{"compound": "Ca2YFe3O8", "space_group": "P4/mmm", "method": "PET-OMat-S (machine-learned potential)", "C44 [GPa]": 19.95, "polycrystalline Poisson's ratio ν (Hill average)": 0.348, "aggregate compressional wave velocity VP [km/s]": 6.593, "transverse acoustic velocity vT in polycrystalline form [km/s]": 3.186, "elastic Debye temperature θD [K]": 457.8}
{"compound": "Sc4CP2", "space_group": "I4/mmm", "method": "PET-OMat-S (machine-learned potential)", "C44 [GPa]": 35.85, "polycrystalline Poisson's ratio ν (Hill average)": 0.283, "aggregate compressional wave velocity VP [km/s]": 7.108, "transverse acoustic velocity vT in polycrystalline form [km/s]": 3.909, "elastic Debye temperature θD [K]": 496.1}
{"compound": "Ba2EuSb2", "space_group": "P-3m1", "method": "PET-OMat-S (machine-learned potential)", "C44 [GPa]": 15.76, "polycrystalline Poisson's ratio ν (Hill average)": 0.313, "aggregate compressional wave velocity VP [km/s]": 2.816, "transverse acoustic velocity vT in polycrystalline form [km/s]": 1.468, "elastic Debye temperature θD [K]": 140.0}
{"compound": "CsTcF6", "space_group": "R-3m", "method": "MACE-MPA-0 (machine-learned potential)", "C44 [GPa]": 8.72, "polycrystalline Poisson's ratio ν (Hill average)": 0.241, "aggregate compressional wave velocity VP [km/s]": 2.858, "transverse acoustic velocity vT in polycrystalline form [km/s]": 1.669, "elastic Debye temperature θD [K]": 201.7}